1. SiC (space group F-43m), P on C's site at the perfect screw dislocation, Burgers vector 1/2⟨110⟩, line along ⟨110⟩, core structure: glide set, reconstructed with a double period, one defect per 12.3 Å of line: HSE06 on r²SCAN geometries (remark: the same calculation in r2SCAN missed its lab check in Si) dislocation binding energy of the defect with charge +1, positive if attractive 1.40 eV